Simulation summary

vanadia (Cmcm) was studied in r2SCAN+rVV10, where its V–O nearest-neighbor distance equals 1.57 Å.
Within r2SCAN, Y<sub>2</sub>Zn<sub>3</sub> intermetallic (Immm) is found to have a Zn–Zn nearest-neighbor distance of 2.56 Å and an Y–Zn nearest-neighbor distance of 3.07 Å.
SrCaGa<sub>2</sub> intermetallic (Cmcm) was studied in r2SCAN, where its Ga–Ga nearest-neighbor distance equals 2.57 Å, its Ca–Ga nearest-neighbor distance equals 3.22 Å and its Sr–Ga nearest-neighbor distance equals 3.31 Å.
C9H7ClN2O2 (P-1) was studied in r2SCAN+rVV10, where its H–N nearest-neighbor distance equals 1.01 Å, its C–H nearest-neighbor distance equals 1.07 Å, its C–C nearest-neighbor distance equals 1.20 Å, its O–N nearest-neighbor distance equals 1.24 Å, its C–N nearest-neighbor distance equals 1.34 Å and its C–Cl nearest-neighbor distance equals 1.74 Å.
Within r2SCAN, Hf3Ni4As4 (I-42m) is found to have a Ni–As nearest-neighbor distance of 2.44 Å and a Hf–Ni nearest-neighbor distance of 2.48 Å.
La<sub>2</sub>Mg<sub>2</sub>Ag<sub>9</sub>In intermetallic (C222) was studied in r2SCAN, where its Ag–Ag nearest-neighbor distance equals 2.77 Å, its Mg–Ag nearest-neighbor distance equals 2.79 Å, its Mg–In nearest-neighbor distance equals 2.79 Å and its La–Ag nearest-neighbor distance equals 3.11 Å.
Within r2SCAN+U, calcium manganese oxide (CaMnO<sub>2</sub>) (R-3m) is found to have a Mn–O nearest-neighbor distance of 2.27 Å and a Ca–O nearest-neighbor distance of 2.35 Å.
CaAuAl (Pnma) was studied in r2SCAN, where its Au–Al nearest-neighbor distance equals 2.65 Å and its Ca–Au nearest-neighbor distance equals 3.05 Å.
Within r2SCAN, Y<sub>4</sub>GeCSb (Cmcm) is found to have an Y–C nearest-neighbor distance of 2.37 Å, an Y–Ge nearest-neighbor distance of 3.02 Å and an Y–Sb nearest-neighbor distance of 3.06 Å.
Within r2SCAN+U, strontium yttrium cobalt oxide (SrYCoO<sub>4</sub>) (C2) is found to have a Co–O nearest-neighbor distance of 1.88 Å, an Y–O nearest-neighbor distance of 2.26 Å and a Sr–O nearest-neighbor distance of 2.37 Å.
Na<sub>2</sub>CaMgBi<sub>2</sub> intermetallic (Pmc2<sub>1</sub>) was studied in r2SCAN+rVV10, where its Mg–Bi nearest-neighbor distance equals 2.90 Å, its Na–Bi nearest-neighbor distance equals 3.12 Å and its Ca–Bi nearest-neighbor distance equals 3.22 Å.
Within r2SCAN, Mg<sub>6</sub>NiCu intermetallic (Amm2) is found to have a Mg–Ni nearest-neighbor distance of 2.71 Å, a Mg–Cu nearest-neighbor distance of 2.73 Å and a Mg–Mg nearest-neighbor distance of 2.82 Å.
Within r2SCAN+rVV10, C<sub>16</sub>H<sub>20</sub>Cl<sub>2</sub>N<sub>4</sub>O<sub>4</sub> (C2) is found to have a H–O nearest-neighbor distance of 0.98 Å, a H–N nearest-neighbor distance of 1.04 Å, a C–H nearest-neighbor distance of 1.08 Å, a C–N nearest-neighbor distance of 1.33 Å and a H–Cl nearest-neighbor distance of 2.07 Å.
Within r2SCAN, CrPdPt<sub>4</sub> intermetallic (Pmmm) is found to have a Pt–Pt nearest-neighbor distance of 2.67 Å, a Cr–Pt nearest-neighbor distance of 2.74 Å and a Pd–Pd nearest-neighbor distance of 2.75 Å.
Within r2SCAN, Sr4Au5Zn2 (P2/m) is found to have a Zn–Zn nearest-neighbor distance of 2.45 Å, an Au–Zn nearest-neighbor distance of 2.54 Å, an Au–Au nearest-neighbor distance of 2.76 Å and a Sr–Au nearest-neighbor distance of 3.18 Å.
CsLa<sub>2</sub>CuTeSe<sub>3</sub> (Cmcm) was studied in r2SCAN+rVV10, where its Cu–Se nearest-neighbor distance equals 2.47 Å, its La–Se nearest-neighbor distance equals 2.90 Å, its La–Te nearest-neighbor distance equals 3.26 Å and its Cs–Se nearest-neighbor distance equals 3.60 Å.
Within r2SCAN, yttrium magnesium tin carbide (Y<sub>2</sub>MgSnC) (P4/mmm) is found to have a Mg–C nearest-neighbor distance of 2.20 Å, an Y–C nearest-neighbor distance of 2.47 Å and an Y–Sn nearest-neighbor distance of 3.31 Å.
Within r2SCAN, Ca<sub>5</sub>BC<sub>4</sub>Cl<sub>3</sub> (Cmcm) is found to have a C–C nearest-neighbor distance of 1.25 Å, a B–C nearest-neighbor distance of 1.44 Å, a Ca–C nearest-neighbor distance of 2.38 Å, a Ca–B nearest-neighbor distance of 2.57 Å and a Ca–Cl nearest-neighbor distance of 2.81 Å.
Within r2SCAN, SrTi<sub>2</sub>As<sub>2</sub>O (P4/mmm) is found to have a Ti–O nearest-neighbor distance of 2.01 Å, a Ti–As nearest-neighbor distance of 2.70 Å and a Sr–As nearest-neighbor distance of 3.34 Å.
Within r2SCAN+rVV10, La<sub>6</sub>Sb<sub>5</sub>Se (C2/m) is found to have a La–Se nearest-neighbor distance of 3.19 Å and a La–Sb nearest-neighbor distance of 3.23 Å.
Co<sub>2</sub>WGa intermetallic (P4/mmm) was studied in r2SCAN, where its Co–Ga nearest-neighbor distance equals 2.49 Å and its Co–W nearest-neighbor distance equals 2.62 Å.
Y4GaTe3 (P2/c) was studied in r2SCAN+rVV10, where its Y–Ga nearest-neighbor distance equals 2.83 Å and its Y–Te nearest-neighbor distance equals 3.04 Å.
Within r2SCAN, yttrium cobalt antimonide (YCoSb<sub>2</sub>) (P4/nmm) is found to have a Co–Sb nearest-neighbor distance of 2.54 Å, a Sb–Sb nearest-neighbor distance of 3.07 Å and an Y–Co nearest-neighbor distance of 3.13 Å.
Within r2SCAN, Au3Ge (I4/mmm) is found to have an Au–Au nearest-neighbor distance of 2.91 Å and an Au–Ge nearest-neighbor distance of 2.91 Å.
Within r2SCAN+rVV10, C<sub>2</sub>H<sub>4</sub>N<sub>8</sub>O<sub>2</sub>Rb<sub>2</sub> (P2<sub>1</sub>/c) is found to have an O–H nearest-neighbor distance of 0.98 Å, a N–N nearest-neighbor distance of 1.31 Å, a C–N nearest-neighbor distance of 1.34 Å and a Rb–O nearest-neighbor distance of 2.93 Å.
Hf3Ti2Al3 (P63/mcm) was studied in r2SCAN, where its Ti–Ti nearest-neighbor distance equals 2.71 Å, its Ti–Al nearest-neighbor distance equals 2.78 Å and its Hf–Al nearest-neighbor distance equals 2.81 Å.
Within r2SCAN, Pd<sub>15</sub>Cu<sub>4</sub>Au intermetallic (P4/mmm) is found to have a Pd–Cu nearest-neighbor distance of 2.70 Å, a Pd–Pd nearest-neighbor distance of 2.70 Å and a Pd–Au nearest-neighbor distance of 2.74 Å.
Within r2SCAN, RaEuHfSnO<sub>6</sub> (F-43m) is found to have a Sn–O nearest-neighbor distance of 2.07 Å, a Hf–O nearest-neighbor distance of 2.08 Å, a Eu–O nearest-neighbor distance of 2.93 Å and a Ra–O nearest-neighbor distance of 2.93 Å.
Within r2SCAN+rVV10, Y<sub>6</sub>InSi<sub>2</sub>Se<sub>3</sub> (C2/m) is found to have an Y–Se nearest-neighbor distance of 2.85 Å, an Y–Si nearest-neighbor distance of 2.87 Å and an Y–In nearest-neighbor distance of 3.00 Å.
Within r2SCAN+U, CaUSi<sub>2</sub>O<sub>7</sub> (C2) is found to have a Si–O nearest-neighbor distance of 1.63 Å, a U–O nearest-neighbor distance of 2.25 Å and a Ca–O nearest-neighbor distance of 2.31 Å.
NbV<sub>2</sub>W intermetallic (P4/mmm) was studied in r2SCAN, where its V–W nearest-neighbor distance equals 2.66 Å and its Nb–V nearest-neighbor distance equals 2.73 Å.
Sc<sub>2</sub>MgPd intermetallic (P4/mmm) was studied in r2SCAN, where its Sc–Mg nearest-neighbor distance equals 2.95 Å and its Sc–Pd nearest-neighbor distance equals 2.95 Å.